## monoclinic HfO$_2$, $\mathrm{Nb_{Hf}}$–$\mathrm{Y_{Hf}}$, charge -1, spin 1/2, about C1 symmetry, nucleus: Hf with 7 O at 2.06 to 2.25 Å, 3.44 Å from the atom with the most spin
PBEsol on HSE06 geometries results
integrated spin magnetization in the atom's Voronoi volume: 0.011 electrons

## GaAs, point defect $\mathrm{Ir_{Ga}}$, charge +1, spin 1/2, about C3v symmetry, nucleus: Ga with 4 As at 2.44 to 2.48 Å, 4.08 Å from the atom with the most spin, mean of 3 alike
DD-PBE0 on HSE06 geometries results
remark: sensitive to the k-mesh
integrated spin magnetization in the atom's Voronoi volume: 0.033 electrons

## 4H-SiC (P6$_3$mc, hexagonal), vanadium at the silicon position, 4H polytype, charge 0, spin 1/2, on the quasi-cubic site of Si, about Cs symmetry, nucleus: Si with 4 C at 1.87 to 1.90 Å, 3.07 Å from the atom with the most spin, mean of 2 alike
DD-PBE0 on HSE06 geometries results
integrated spin magnetization in the atom's Voronoi volume: 0.007 electrons

## GaP, point defect $\mathrm{Li_{Ga}}$, charge -1, spin 1/2, about C3v symmetry, nucleus: Ga with 4 P at 2.36 to 2.37 Å, 4.39 Å from the atom with the most spin, mean of 3 alike
HSE06 results
integrated spin magnetization in the atom's Voronoi volume: -0.002 electrons
s-projected spin magnetization within the atom's PAW sphere: -0.001 electrons
p contribution to the site's PAW-sphere spin magnetisation: -0.002 electrons
d-projected spin magnetization within the atom's PAW sphere: 0.002 electrons

## hexagonal La$_2$O$_3$ (P$\bar{3}$m1, trigonal), point defect $\mathrm{Ni_{La}}$, charge -2, spin 1/2, about C1 symmetry, nucleus: Ni with 3 O at 1.94 to 2.10 Å and 2 La at 3.00 to 3.02 Å, part of the defect and with the most spin
HSE06 results
integrated spin magnetization in the atom's Voronoi volume: 0.967 electrons
s-projected spin magnetization within the atom's PAW sphere: 0.008 electrons
p contribution to the site's PAW-sphere spin magnetisation: 0.007 electrons
d-projected spin magnetization within the atom's PAW sphere: 0.944 electrons

## Si, $\mathrm{Ga_{Si}}$–$\mathrm{Pt_{Si}}$, charge 0, spin 1/2, about Cs symmetry, nucleus: Pt with 3 Si at 2.33 to 2.35 Å and 1 Ga at 2.50 Å, part of the defect and with the most spin
DD-PBE0 on HSE06 geometries results
integrated spin magnetization in the atom's Voronoi volume: 0.198 electrons

## AlN, point defect $\mathrm{Cr_{Al}}$, charge 0, spin 3/2, about Cs symmetry, nucleus: Cr with 4 N at 1.95 to 1.98 Å, part of the defect and with the most spin
PBEsol on HSE06 geometries results
integrated spin magnetization in the atom's Voronoi volume: 2.655 electrons

## ZrHfO$_4$ (Pc, monoclinic), $\mathrm{C_{O}}$–$\mathrm{C_{O}}$, polar orthorhombic phase, Hf and Zr in alternate (001) planes, charge +1, spin 1/2, on the O site with 2 Hf and 2 Zr at a mean 2.19 Å and the O site with 2 Hf and 2 Zr at a mean 2.19 Å, about C1 symmetry, nucleus: Hf with 6 O at 2.03 to 2.26 Å and 1 C at 2.43 Å, 2.43 Å from the atom with the most spin
HSE06 results
remark: this charge is never the stable one
integrated spin magnetization in the atom's Voronoi volume: 0.006 electrons
d-projected spin magnetization within the atom's PAW sphere: 0.004 electrons

## diamond-cubic Ge (Fd-3m), Ga on Ge's site next to a vacancy of Ge, at the measured lattice, charge -2, spin 1/2, about Cs symmetry, nucleus: Ge with 4 Ge at 2.45 Å, 4.29 Å from the atom with the most spin, mean of 2 alike
r2SCAN on HSE06 geometries results
remark: probably depends on the cell's size; sensitive to the k-mesh
integrated spin magnetization in the atom's Voronoi volume: 0.018 electrons

## cubic Y$_2$O$_3$, point defect $\mathrm{Fe_{Y}}$, charge 0, spin 5/2, on the Y site with 6 O at a mean 2.28 Å, about S6 symmetry, nucleus: Y with 6 O at 2.25 to 2.32 Å, 3.44 Å from the atom with the most spin, mean of 6 alike
PBEsol on HSE06 geometries results
integrated spin magnetization in the atom's Voronoi volume: 0.004 electrons

## sinoite (Si$_2$N$_2$O), point defect $\mathrm{Cr_{Si}}$, charge -1, spin 3/2, about C1 symmetry, nucleus: Si with 1 O at 1.63 Å and 3 N at 1.68 to 1.74 Å, 3.17 Å from the atom with the most spin
HSE06 results
integrated spin magnetization in the atom's Voronoi volume: 0.009 electrons
s-projected spin magnetization within the atom's PAW sphere: 0.003 electrons
p contribution to the site's PAW-sphere spin magnetisation: 0.005 electrons
d-projected spin magnetization within the atom's PAW sphere: 0.002 electrons

## β-Si$_3$N$_4$ (P6$_3$/m, hexagonal), point defect $\mathrm{Ir_{i}}$, charge 0, spin 1/2, about C1 symmetry, nucleus: Ir with 3 N at 2.23 to 2.43 Å and 1 Si at 2.34 Å, part of the defect and with the most spin
DD-PBE0 on HSE06 geometries results
integrated spin magnetization in the atom's Voronoi volume: 0.801 electrons